Calculated properties

At the BEEF-vdW level, a tungsten-for-molybdenum substitution in MoNi2Si3 (R3m, #160) (1-in-4 replacement) shows a density of states N(E) averaged over approximately E_F ± 0.4 eV of 0.425 states/eV per atom.
According to BEEF-vdW, TaCu4Zn5 (P4/mmm, #123) has a density of states N(E) averaged over approximately E_F ± 0.4 eV of 0.297 states/eV per atom.
According to HSE06, Ta4NbMo2C7 (Cm) has a density of states N(E) averaged over approximately E_F ± 0.4 eV of 0.319 states/eV per atom.
According to r2SCAN, a zirconium-for-titanium substitution in MgTi2Nb (P4/mmm, #123) (1-in-16 replacement) has a density of states N(E) averaged over approximately E_F ± 0.4 eV of 1.230 states/eV per atom.
At the r2SCAN+rVV10 level, a germanium-for-silicon substitution (3-fold site) in Hf3Ni2Si4 (C2/m, #12) (1-in-12 replacement) shows a density of states N(E) averaged over approximately E_F ± 0.4 eV of 0.351 states/eV per atom.
At the PBEsol level, Nb3Cr (Fm-3m) shows a density of states N(E) averaged over approximately E_F ± 0.4 eV of 1.199 states/eV per atom.
According to SOGGA11, an iridium-for-platinum substitution (site 2 of 4) in Sc2NbPt9 (P4/mmm, #123) (1-in-18 replacement) has a density of states N(E) averaged over approximately E_F ± 0.4 eV of 0.450 states/eV per atom.
At the optB86b-vdW level, VW2GeSi5 (I4mm, #107) shows a density of states N(E) averaged over approximately E_F ± 0.4 eV of 0.265 states/eV per atom.
At the vdW-DF-cx level, a gallium-for-gold substitution in Nb3Au2 (I4/mmm, #139) (1-in-10 replacement) shows a density of states N(E) averaged over approximately E_F ± 0.4 eV of 0.621 states/eV per atom.
According to PBEsol, Hg substituting for Al in Heusler NbCo2Al (Fm-3m) (1 in 8) has a density of states N(E) averaged over approximately E_F ± 0.4 eV of 0.530 states/eV per atom, a degree of spin polarisation around E_F of 25.11 %, a total spin magnetic moment of the cell of 14.97 μB and a maximum spin magnetic moment on a single atom of 0.981 μB.
At the r2SCAN level, Ga substituting for Si (site 1 of 2) in Ta2MoSi2C5 (P3m1) (1 in 8) shows a density of states N(E) averaged over approximately E_F ± 0.4 eV of 0.388 states/eV per atom.
According to LDA, yttrium tetraboride (P4/mbm, #127) has a density of states N(E) averaged over approximately E_F ± 0.4 eV of 0.118 states/eV per atom.